Calculated properties

With PET-OMAD-S (machine-learned potential), we obtain for monoclinic Si<sub>6</sub>C<sub>5</sub>Ge (Cm) (pressure: 12 GPa) an atomic volume of 11.1 Å3/atom.
With MACE-MPA-0 (machine-learned potential), we obtain for monoclinic CuGaAsCl (Cc) (-1.5% strain applied along the [010] axis) an atomic volume of 23.9 Å3/atom.